[ωB97M(2)//PBE0-D3(BJ)] the gas-phase reaction Ru(guan)2 → Ru(guan) + guan, guan: N,N'-diisopropyl-2-dimethylamidoguanidinato (remark: not checked against measurements; a ground state's spin is unsure): DH_298 (bond dissociation enthalpy) = 456.3 kJ mol⁻¹